Simulation summary

Q: What does r2SCAN+rVV10 give for diamond(100)-(2×1), with one H on each dimer atom, after replacing 4.0 H per nm² by Br (1.01 nm² cell) (remark: from a provisional projection)?
A: The mean Br-C ICOHP for added Br bonded to 1 C is -6.20 eV and the mean ICOBI per Br–C bond, added Br with 1 C neighbors is 0.91.